First-principles data

Task: estimate the r²SCAN+rVV10 result for the 180° domain wall on (31-40) in wurtzite MgS (an IDB* with a kink every 3½ cells, whose step moves those kinks, at -3% biaxial strain across the polar axis).
Answer: ⟨d(Mg)⟩ in the domain interior 2.419 Å, mean bond distance around Mg atoms at the domain wall 2.412 Å and mean magnesium bond length at the transition state of the moving domain wall 2.409 Å

Task: estimate the r²SCAN+rVV10 result for a (001)-oriented rock-salt MgO/BeO superlattice (1 and 1 cation planes in turn, stress-free, space group P21) (remark: not checked against measurements; the rock-salt cell is probably only metastable).
Answer: average bond length dav of Mg 2.094 Å, shortest nearest-neighbour bond length at Mg sites 2.022 Å, Mg effective coordination number 5.8, largest magnesium shift from the ideal position 0.17 Å, average bond length dav of Be 1.559 Å and shortest nearest-neighbour bond length at Be sites 1.550 Å

Q: What does r²SCAN+rVV10 give for wurtzite MgO with 2 Be for Mg in 16 formula units (lowest arrangement found, stress-free, space group Pm) (remark: not checked against measurements; the wurtzite cell's phonons weren't tested)?
A: The average bond length dav of Mg is 2.019 Å, the Mg effective coordination number is 4.8, the average bond length dav of Be is 1.710 Å and the Be effective coordination number is 3.7.

Q: What does r²SCAN+rVV10 give for rock-salt MgO ((111) film at +2% biaxial strain, space group R-3m) (remark: not checked against measurements)?
A: The average bond length dav of Mg is 2.117 Å, the shortest nearest-neighbour bond length at Mg sites is 2.117 Å, the Mg effective coordination number is 6, the largest magnesium shift from the ideal position is 0.00 Å and the largest oxygen shift from the ideal position is 0.00 Å.

Task: estimate the r²SCAN+rVV10 result for a rutile cell of 8 TiO₂ formula units with 1 Ti replaced with Mg and 1 O atom removed (lowest arrangement found, (110) film clamped to the lattice of MoO2, space group P1) (remark: not checked against measurements; for one orientation of the dopants).
Answer: average bond length dav of Mg 1.973 Å, shortest nearest-neighbour bond length at Mg sites 1.882 Å, Mg effective coordination number 4.7, largest magnesium shift from the ideal position 0.09 Å, average bond length dav of Ti 1.903 Å and shortest nearest-neighbour bond length at Ti sites 1.720 Å